First-principles data

1. gallium phosphide, Sn_P defect, charge +1, spin 1, about C3v symmetry, nucleus: P with 4 Ga at 2.34 to 2.36 Å, 3.9 Å from the atom with the most spin, mean of 3 alike: DD-PBE0 on HSE06 geometries (remark: the ground state is unsure; the isotropic part lacks core polarization) ³¹P Fermi contact hyperfine constant 3.09 MHz, ³¹P dipolar HFC A_dip (A∥ = A_iso + 2A_dip) 3.60 MHz